## Ta5Ge (space group Cmmm)
r2SCAN results
C11: 281 GPa
C12: 142 GPa
C13: 165 GPa
C22: 316 GPa
C23: 165 GPa
C33: 271 GPa

## BaRh2GaGe (space group I4mm, #107)
r2SCAN results
4p-projected electron count per Ga site in the occupied bands: 2.2
barycentre of the filled part of the Ga 4p band referenced to the Fermi energy: -2.47 eV
4s-projected electron count per Ge site in the occupied bands: 1.5
barycentre of the filled part of the Ge 4s band referenced to the Fermi energy: -8.82 eV
4p-projected electron count per Ge site in the occupied bands: 2.9
barycentre of the filled part of the Ge 4p band referenced to the Fermi energy: -3.01 eV

## Sc6PtP2S3 (space group C2/m, #12)
r2SCAN results
shortest Sc–S bond length: 2.60 Å
shortest Sc–P bond length: 2.61 Å
shortest Sc–Pt bond length: 2.65 Å

## RhGe2 (space group I4/mcm, #140)
r2SCAN results
energy width ΔE of the hyperbolic window: 0.00 eV
average imaginary part of the interband relative permittivity (800–2500 nm): 25

## Rb2TiF5 (space group Immm, #71)
HSE06 results
calculated E_gap: 3.31 eV

## Sr2MgZn3In4 (space group P-4m2, #115)
r2SCAN results
Sr 4d contribution to N(E_F) in states per eV per Sr atom: 0.45
Zn 3d contribution to N(E_F) in states per eV per Zn atom: 0.010
In 5s contribution to N(E_F) in states per eV per In atom: 0.046
In 5p contribution to N(E_F) in states per eV per In atom: 0.59

## Bi6Ti3RuO18 (space group P1, #1)
r2SCAN results
4d-projected electron count per Ru site in the occupied bands: 5.4
barycentre of the filled part of the Ru 4d band referenced to the Fermi energy: -4.80 eV
2p-projected electron count per O site in the occupied bands: 4.9
barycentre of the filled part of the O 2p band referenced to the Fermi energy: -3.04 eV

## W5Ge3 (space group I4/mcm, #140)
r2SCAN results
C11: 411 GPa
C12: 214 GPa
C13: 172 GPa
C33: 375 GPa
C44: 81.3 GPa
C66: 115 GPa

## SrCd2CoF8 (space group P2/m, #10)
r2SCAN+U results
enthalpy of formation: -2.86 eV per atom

## C7H5Br2NO2 (space group P-1, #2)
r2SCAN+SOC results
spin splitting ΔE_VB: 0.00 meV
linear-in-k valence-band spin-splitting parameter: 0.00 eV Å
SOC-induced conduction-band spin splitting: 0.00 meV
CB spin-splitting coefficient α: 0.00 eV Å

## Sc4CoGa3 (space group P4/mmm)
r2SCAN results
net spin moment: 0.00 μB/atom

## HfZr5Rh6 (space group C2/m, #12)
r2SCAN results
λ at the reflectance dip: 450 nm
reflectance at the dip: 43 %

## CaLa2InO (space group P4/mmm)
r2SCAN+rVV10 results
average Bader volume of Ca: 15.1 Å3
average Bader volume of La: 25.6 Å3
average Bader volume of In: 44.9 Å3
average Bader volume of O: 13.7 Å3

## Ba3Si2As4 (space group C2/c, #15)
r2SCAN+rVV10 results
average net Bader charge per Ba atom: 1.35 e
average net Bader charge per Si atom: 0.85 e
average net Bader charge per As atom: -1.44 e

## Sr2Bi (space group I4/mmm, #139)
r2SCAN+rVV10 results
bulk modulus: 28 GPa

## HfMn2 (space group R-3m)
r2SCAN results
interband imaginary permittivity ε″ at 0.5 eV: 50
interband imaginary permittivity ε″ at 0.75 eV: 40
interband imaginary permittivity ε″ at 1 eV: 34
interband imaginary permittivity ε″ at 1.25 eV: 31
interband imaginary permittivity ε″ at 1.5 eV: 28
interband imaginary permittivity ε″ at 2 eV: 24

## Ba3MgAg (space group Cmcm, #63)
r2SCAN results
V_zz(Mg): 0.07 ×10²¹ V/m²
asymmetry parameter η of the Mg EFG tensor: 0.31
absolute value of the nuclear quadrupole coupling constant of magnesium: 0.319 MHz
highest pure quadrupole resonance frequency of magnesium: 0.094 MHz
V_zz(Ag): 2.13 ×10²¹ V/m²
asymmetry parameter η of the Ag EFG tensor: 0.72

## MgHfRhIn (space group P4mm)
r2SCAN results
cell volume per atom: 18.9 Å³/atom

## LiNpSb2O8 (space group Cmmm, #65)
r2SCAN shifted to the HSE06 gap results
refractive index extrapolated to infinite wavelength: 1.95
high-frequency dielectric constant ε_∞: 3.81
RI at 589 nm: 1.99
double refraction at long wavelengths: 0.190
birefringence at a wavelength of 589 nm: 0.199
Abbe number V_d: 33

## Zr4RhPd (space group P4/mcc, #124)
r2SCAN results
reflectivity at 450 nm: 53 %
reflectivity at 550 nm: 60 %
reflectivity at 633 nm: 61 %
reflectivity at 650 nm: 61 %

## MgZn2Ti3O8 (space group C2/m, #12)
HSE06 results
calculated E_gap: 1.56 eV

## Sc6Ge2SiSe3 (space group C2/m, #12)
r2SCAN results
shortest Sc–Si bond length: 2.69 Å
shortest Sc–Ge bond length: 2.70 Å
shortest Sc–Se bond length: 2.80 Å

## NbCrFe (space group Imma)
r2SCAN results
C11: 295 GPa
C12: 131 GPa
C13: 148 GPa
C22: 304 GPa
C23: 129 GPa
C33: 288 GPa

## Sr2Ir2Ga2B (space group C2/m, #12)
r2SCAN results
C44: 31.3 GPa
C55: 38.1 GPa
C66: 43.8 GPa
C15: -18.5 GPa
C25: -1.8 GPa
C35: -0.1 GPa